DFT results

Ga₂Al₂In₂Te₅Se (Cm), +4.5% strain applied along the [010] axis | r2SCAN+D3(BJ) | theoretical smallest direct gap 0.915 eV
Al₃CoMn₂ (P4/mmm) | DFT-PBEsol | lattice constant a 2.767 Å | lattice constant c 9.593 Å | density 5.646 g/cm³ | mean distance to the nearest neighbour 2.503 Å | shortest distance from Mn to its first shell of neighbours 2.566 Å | longest distance from Mn to its first shell of neighbours 2.767 Å
CdPtLa₂Mg₄ (Amm2) | DFT (r2SCAN) | bulk modulus 51 GPa
Pd₇CuZr₄Mg₄ (Cm) | hybrid DFT (HSE06) | density of states within about 0.4 eV of the Fermi level 0.535 states/eV per atom